Computed values

Calculations on the (110) surface of Pd8AgTe2 (C2/m) (7.8 Å film) with r2SCAN-L yield an electron work function of 4.51 eV. With SOGGA11, we obtain for neutral Mn_Ni (site 2 of 5) in Ni14MnAs (P4/mmm) (periodic cell with 32 atoms) a density of electronic states g(E) within roughly 0.4 eV on either side of the Fermi level of 1.431 states/eV per atom, a DOS spin polarization near EF of -21.75 %, a total spin moment ms of the cell of 20.53 μ_B and a highest spin magnetic moment among all atomic sites of 3.013 μ_B. With r2SCAN, we obtain for GaPd8Te2 (P-1) an a-axis lattice constant of 4.268 Å, a cell length b of 6.631 Å, a c of 7.430 Å, a ρ_calc of 10.67 g/cm3, an average nearest-neighbor distance ⟨dNN⟩ of 2.607 Å and a shortest interatomic contact of 2.559 Å. With PBEsol, we obtain for Ga4NP2As(11-20) surface (P3m1) (7.4 Å thick) an ionization potential of 5.23 eV. Calculations on Hg_Ga in GaPt3O8 (R-3m) (on 1 of 4 sublattice sites) with HSE06+D3(BJ) yield a substitution energy E_sub of 5.33 eV. Calculations on Ag2GeSSe2(010) surface (Cmc21) (3.6 Å thick) with r2SCAN yield an EA of 3.76 eV. Calculations on Ge_Si (3-fold site) in Yb3Si5 (P31m) (on 1 of 15 sublattice sites) with BEEF-vdW (remark: doubtful) yield a density of electronic states g(E) within roughly 0.4 eV on either side of the Fermi level of 0.377 states/eV per atom. With BEEF-vdW, we obtain for Na_Ca in dicalcium cuprate (Immm) (on 1 of 10 sublattice sites) (remark: doubtful: it includes the strain energy of another functional's geometry) a substitution energy E_sub of 2.98 eV. Calculations on TiCsTe2 (C2/c) with HSE06 yield a mean atomic volume of 43.3 A^3/atom. Calculations on Hf4GePN2 (P-6m2) with PBEsol yield a bulk modulus B0 of 193 GPa. Calculations on Al6Pt2Ti3Ta (P3m1) with PBEsol+DMFT yield a largest screened d-shell local moment in the paramagnetic phase of 0.500 μ_B, a largest instantaneous d-electron local moment of 1.702 μ_B and a mass enhancement factor of 1.255. With r2SCAN, we obtain for Ga_Al (next to 3 Al, 3 Co, 3 Cu and 2 Ir) in Al5Cu2Co2Ir (C2/m) (on 1 of 15 sublattice sites) an a-axis lattice constant of 11.95 Å, a cell length b of 3.981 Å, a c of 6.650 Å, a ⟨d⟩ from the doped site to its 11 NNs of 2.657 Å and a relative change in volume per atom of 0.073 %. With PBEsol, we obtain for Ga2MoTi3(110) surface (P4/mmm) (6.8 Å thick) an electron work function of 4.51 eV. Calculations on Cl substituting for I (2-fold site) in Cs2CaI4 (I4/mmm) (1 in 20) with HSE06 yield a calculated largest spacing between adjacent energy levels near the Fermi level of 4.844 eV and a calculated HOMO-LUMO gap of 4.844 eV. Calculations on Co6Fe3Mn2Ge (Immm) with r2SCAN yield a density of electronic states g(E) within roughly 0.4 eV on either side of the Fermi level of 0.332 states/eV per atom, a DOS spin polarization near EF of 30.62 %, a highest spin magnetic moment among all atomic sites of 3.375 μ_B and a mixing energy relative to Mn5Co6Ge and Fe5Co6Ge in the Immm structure of -21.00 meV/atom. Calculations on Cu4Yb3Si4 (C2/m) with HSE06 yield a density of electronic states g(E) within roughly 0.4 eV on either side of the Fermi level of 0.524 states/eV per atom. With HSE06, we obtain for a (001) slab of MgBaS2 (thickness ≈ 9 Å, indices referred to the ordered cell, Pb substituted for the outermost Ba) an ionization potential of 5.76 eV. With r2SCAN, we obtain for Te substituting for Br in a sheet of RhBr3 (1 in 24) a total spin moment ms of the cell of 1 μ_B and a highest spin magnetic moment among all atomic sites of 0.404 μ_B. Calculations on Pt2K4Te3Se (Cm) with PET-OMAD-S (machine-learned potential) yield an E_f of -0.78 eV atom⁻¹. Calculations on Sc4Ge2O (I4/mmm) with MACE-MPA-0 (machine-learned potential) yield a mean atomic volume of 18.1 A^3/atom. Calculations on Zn_Al (next to 3 Ir, 2 Ni and 3 Rh) in Al3NiRhIr (P3m1) (on 1 of 18 sublattice sites) with r2SCAN+SOC yield a density of electronic states g(E) within roughly 0.4 eV on either side of the Fermi level of 0.469 states/eV per atom. Calculations on Zn6Ag5Au (Cmmm) with vdW-DF2 yield a density of electronic states g(E) within roughly 0.4 eV on either side of the Fermi level of 0.245 states/eV per atom. With HSEsol, we obtain for the (311) surface of IrPt3 (Pm-3m) (11.7 Å film) an electron work function of 5.68 eV. With HSEsol, we obtain for CuMn4S8 (F-43m) (remark: not the ground state) a highest spin magnetic moment among all atomic sites of 3.657 μ_B.